DFT results

r2SCAN gives monoclinic Ga2YInAl2N6 [Cm] (remark: doubtful: it includes the strain energy of another functional's geometry) an energy relative to the composition-weighted average of GaInAlN3 and GaYAlN3 in their C2/m forms of -0.852 meV atom⁻¹.